Calculations on an O atom (bonded to 1 Ga and 2 Zn; 2.52 Å from the defect) at an O vacancy holding two H (charge +2; as one H on metal and a hydroxyl; the missing O was bonded to 2 Ga and 1 Zn; nearest metals Zn at 1.7 Å, Ga at 1.8 Å, Ga at 3.0 Å, Ga at 3.1 Å and Ga at 3.6 Å) in non-crystalline Ga-Zn oxide of metal composition Ga:Zn = 1:1 with r2SCAN (remark: such values missed their lab check; a learned potential made the glass; includes a lasting rearrangement of the glass) yield a quadrupole coupling C_Q of ¹⁷O of 3.94 MHz and a field-gradient asymmetry η of 0.44.

With r2SCAN, we obtain for an O atom (bonded to 3 Ga; to 1 In and 3 Ga without the defect; 3.55 Å from the defect) at an O vacancy (charge +2; the missing O was bonded to 1 In and 2 Ga; nearest metals Ga at 2.1 Å, Ga at 2.2 Å, In at 2.9 Å, In at 3.3 Å and Ga at 3.4 Å) in non-crystalline In-Ga oxide of metal composition In:Ga = 1:2 (remark: such values missed their lab check; a learned potential made the glass) a quadrupole coupling C_Q of ¹⁷O of 5.68 MHz and a field-gradient asymmetry η of 0.29.

Calculations on an O atom (bonded to 2 In and 1 Ga; 3.45 Å from the defect) at two interstitial H from a split H2 (charge 0; as one H on metal and a hydroxyl; the metals nearest to either H are In at 1.7 Å, Ga at 2.5 Å, In at 2.7 Å, In at 2.8 Å and In at 3.0 Å) in non-crystalline In-Ga oxide of metal composition In:Ga = 2:1 with HSE06 on r²SCAN geometries (remark: such values missed their lab check; a learned potential made the glass) yield a quadrupole coupling C_Q of ¹⁷O of 5.11 MHz.

Calculations on an O atom (bonded to 3 In and 1 Ga; 2.73 Å from the defect) at interstitial H (charge +1; as a hydroxyl; nearest metals In at 2.5 Å, In at 2.6 Å, In at 2.8 Å, In at 2.9 Å and Ga at 3.1 Å) in amorphous In-Ga-Zn oxide (In:Ga:Zn = 2:3:1) with HSE06 on r²SCAN geometries (remark: such values missed their lab check; a learned potential made the glass) yield a quadrupole coupling C_Q of ¹⁷O of 2.77 MHz.

With r2SCAN, we obtain for an O atom (bonded to 1 In and 2 Ga; 2.76 Å from the defect) at interstitial H (charge -1; as H on metal; nearest metals Zn at 1.6 Å, Ga at 1.8 Å, Ga at 2.4 Å, Ga at 2.8 Å and Ga at 2.9 Å) in amorphous In-Ga-Zn-O (In:Ga:Zn = 1:4:1) (remark: such values missed their lab check; a learned potential made the glass; usually not the lowest form at this charge; includes a lasting rearrangement of the glass) a quadrupole coupling C_Q of ¹⁷O of 5.33 MHz and a field-gradient asymmetry η of 0.29.

With HSE06 on r²SCAN geometries, we obtain for an O atom (bonded to 2 In and 1 Zn at 1.99 to 2.14 Å) in non-crystalline In-Zn oxide of metal composition In:Zn = 1:1 (defect-free quenched configuration #5) (remark: such values missed their lab check; a learned potential made the glass) a quadrupole coupling C_Q of ¹⁷O of 5.33 MHz.

Calculations on an O atom (bonded to 2 Ga and 1 Zn; 2.78 Å from the defect) at interstitial H (charge -1; as H on metal; nearest metals Ga at 1.6 Å, Zn at 1.7 Å, Zn at 2.8 Å, Ga at 3.1 Å and Zn at 3.4 Å) in amorphous Ga-Zn oxide (Ga:Zn = 1:2) with LAK on r²SCAN geometries (remark: such values missed their lab check; a learned potential made the glass; usually not the lowest form at this charge; includes a lasting rearrangement of the glass) yield a quadrupole coupling C_Q of ¹⁷O of 4.65 MHz.

With HSE06 on r²SCAN geometries, we obtain for an O atom (bonded to 4 Ga at 1.88 to 2.17 Å) in non-crystalline In-Ga oxide of metal composition In:Ga = 1:5 (defect-free quenched configuration #5) (remark: such values missed their lab check; a learned potential made the glass) a quadrupole coupling C_Q of ¹⁷O of -2.13 MHz.

With HSE06 on r²SCAN geometries, we obtain for an O atom (bonded to 1 Ga and 3 Zn at 1.91 to 2.02 Å) in non-crystalline Ga-Zn oxide of metal composition Ga:Zn = 2:1 (defect-free quenched configuration #4) (remark: such values missed their lab check; a learned potential made the glass) a quadrupole coupling C_Q of ¹⁷O of 2.49 MHz.

With LAK on r²SCAN geometries, we obtain for an O atom (bonded to 3 Ga; 2.74 Å from the defect) at interstitial H (charge +1; as a hydroxyl; nearest metals Ga at 2.3 Å, Zn at 2.4 Å, Zn at 2.8 Å, Ga at 3.0 Å and Ga at 3.3 Å) in non-crystalline Ga-Zn oxide of metal composition Ga:Zn = 5:1 (remark: such values missed their lab check; a learned potential made the glass) a quadrupole coupling C_Q of ¹⁷O of 4.64 MHz.

With HSE06 on r²SCAN geometries, we obtain for an O atom (bonded to 4 In at 2.09 to 2.53 Å) in amorphous In-Ga-Zn-O (In:Ga:Zn = 2:1:1) (defect-free quenched configuration #8) (remark: such values missed their lab check; a learned potential made the glass) a quadrupole coupling C_Q of ¹⁷O of -3.31 MHz.

With HSE06 on r²SCAN geometries, we obtain for an O atom (bonded to 4 Zn; 3.32 Å from the defect) at an O vacancy holding one H (charge -1; as H on metal; the missing O was bonded to 5 Zn; nearest metals Zn at 2.0 Å, Zn at 2.0 Å, Zn at 2.2 Å, Zn at 2.4 Å and Zn at 2.5 Å) in amorphous Ga-Zn oxide (Ga:Zn = 1:5) (remark: such values missed their lab check; a learned potential made the glass; it may ionize in a larger cell; metals trap two of the electrons, and in HSE06 such forms are almost never as stable as charge +1) a quadrupole coupling C_Q of ¹⁷O of 3.47 MHz.

With HSE06 on r²SCAN geometries, we obtain for an O atom (neighbours Ga at 1.87 Å (which has 4 O), Ga at 1.90 Å (5 O), Ga at 1.96 Å (4 O); 2.37 Å from the defect) at interstitial H (charge -1; as H on metal; nearest metals Ga at 1.7 Å, Ga at 1.9 Å, Ga at 2.8 Å, Ga at 3.2 Å and Ga at 3.3 Å) in amorphous Ga2O3 (remark: such values missed their lab check; a learned potential made the glass; usually not the lowest form at this charge) a quadrupole coupling C_Q of ¹⁷O of 4.44 MHz and a field-gradient asymmetry η of 0.47.

With r2SCAN, we obtain for an O atom (bonded to 1 In and 3 Ga; to 3 Ga without the defect; 3.57 Å from the defect) at an O vacancy (charge 0; the missing O was bonded to 1 In, 1 Ga and 1 Zn; nearest metals Zn at 2.1 Å, In at 2.3 Å, Ga at 2.5 Å, Ga at 2.6 Å and Zn at 3.2 Å) in amorphous In-Ga-Zn-O (In:Ga:Zn = 3:2:1) (remark: such values missed their lab check; a learned potential made the glass) a quadrupole coupling C_Q of ¹⁷O of 4.17 MHz and a field-gradient asymmetry η of 0.65.

Calculations on an O atom (bonded to 3 In and 1 Zn at 2.09 to 2.21 Å) in non-crystalline In-Zn oxide of metal composition In:Zn = 5:1 (defect-free quenched configuration #6) with HSE06 on r²SCAN geometries (remark: such values missed their lab check; a learned potential made the glass) yield a quadrupole coupling C_Q of ¹⁷O of -1.90 MHz.

Calculations on an O atom (bonded to 1 In and 2 Ga; 3.52 Å from the defect) at an O vacancy with one H 3.6 Å away (charge -1; as H on metal; the missing O was bonded to 2 In and 1 Zn; the metals nearest to the vacant site are Zn at 1.4 Å, Ga at 1.5 Å, In at 2.4 Å, Zn at 2.9 Å and Zn at 3.5 Å) in a-InGaZnO4 model prepared by cooling at 3 K/ps with r2SCAN (remark: such values missed their lab check; a learned potential made the glass; metals trap two of the electrons, and in HSE06 such forms are almost never as stable as charge +1) yield a quadrupole coupling C_Q of ¹⁷O of 5.83 MHz and a field-gradient asymmetry η of 0.58.

With HSE06 on r²SCAN geometries, we obtain for an O atom (of a hydroxyl; neighbours Ga at 1.93 Å (which has 5 O), In at 2.25 Å (6 O); H at 0.971 Å; 0.97 Å from the defect) at interstitial H (charge +1; as a hydroxyl; nearest metals Ga at 2.3 Å, Ga at 2.6 Å, In at 2.7 Å, Zn at 3.2 Å and In at 3.2 Å) in amorphous In-Ga-Zn-O (In:Ga:Zn = 4:1:1) (remark: such values missed their lab check; a learned potential made the glass; the sign means little, as η is near 1) a quadrupole coupling C_Q of ¹⁷O of 6.30 MHz and a field-gradient asymmetry η of 0.97.

Calculations on an O atom (bonded to 2 Ga and 2 Zn at 1.84 to 2.09 Å) in amorphous In-Ga-Zn-O (In:Ga:Zn = 1:2:1) (defect-free quenched configuration #5) with HSE06 on r²SCAN geometries (remark: such values missed their lab check; a learned potential made the glass) yield a quadrupole coupling C_Q of ¹⁷O of -2.72 MHz.

Calculations on an O atom (bonded to 3 In; 2.55 Å from the defect) at an O vacancy with one H 2.3 Å away (charge -1; as H on metal; the missing O was bonded to 4 In; the metals nearest to the vacant site are Ga at 1.6 Å, In at 2.2 Å, In at 2.3 Å, In at 2.6 Å and In at 3.7 Å) in non-crystalline In-Ga oxide of metal composition In:Ga = 3:1 with LAK on r²SCAN geometries (remark: such values missed their lab check; a learned potential made the glass; it may ionize in a larger cell; metals trap two of the electrons, and in HSE06 such forms are almost never as stable as charge +1) yield a quadrupole coupling C_Q of ¹⁷O of 4.45 MHz.

Calculations on an O atom (bonded to 3 In and 1 Zn at 1.89 to 2.25 Å) in amorphous In-Ga-Zn-O (In:Ga:Zn = 10:1:1) (defect-free quenched configuration #6) with HSE06 on r²SCAN geometries (remark: such values missed their lab check; a learned potential made the glass) yield a quadrupole coupling C_Q of ¹⁷O of -1.36 MHz.

Calculations on an O atom (bonded to 1 In, 1 Ga and 2 Zn; 3.78 Å from the defect) at two interstitial H from a split H2 (charge 0; as one H on metal and a hydroxyl; the metals nearest to either H are Zn at 1.7 Å, Zn at 1.8 Å, Zn at 2.2 Å, In at 2.6 Å and In at 2.8 Å) in amorphous In-Ga-Zn oxide (In:Ga:Zn = 2:1:3) with HSE06 on r²SCAN geometries (remark: such values missed their lab check; a learned potential made the glass) yield a quadrupole coupling C_Q of ¹⁷O of -3.27 MHz.

Calculations on an O atom (bonded to 3 In and 1 Ga at 2.07 to 2.19 Å) in non-crystalline In-Ga oxide of metal composition In:Ga = 1:1 (defect-free quenched configuration #8) with HSE06 on r²SCAN geometries (remark: such values missed their lab check; a learned potential made the glass) yield a quadrupole coupling C_Q of ¹⁷O of 1.90 MHz.

With HSE06 on r²SCAN geometries, we obtain for an O atom (of a hydroxyl; neighbours Zn at 2.02 Å (which has 4 O), In at 2.12 Å (5 O), In at 2.37 Å (6 O); H at 0.972 Å; 0.97 Å from the defect) at two interstitial H from a split H2 (charge 0; as one H on metal and a hydroxyl; the metals nearest to either H are Zn at 1.7 Å, Zn at 1.8 Å, In at 2.7 Å, Zn at 2.7 Å and Zn at 2.7 Å) in amorphous In-Ga-Zn oxide (In:Ga:Zn = 5:1:6) (remark: such values missed their lab check; a learned potential made the glass) a quadrupole coupling C_Q of ¹⁷O of -6.14 MHz and a field-gradient asymmetry η of 0.26.

Calculations on an O atom (bonded to 1 In and 3 Zn; 2.11 Å from the defect) at an O vacancy (charge +2; the missing O was bonded to 4 Zn; nearest metals Zn at 2.0 Å, Zn at 2.1 Å, Zn at 2.3 Å, Zn at 2.5 Å and Zn at 3.5 Å) in non-crystalline In-Zn oxide of metal composition In:Zn = 1:2 with HSE06 on r²SCAN geometries (remark: such values missed their lab check; a learned potential made the glass; includes a lasting rearrangement of the glass) yield a quadrupole coupling C_Q of ¹⁷O of 2.55 MHz.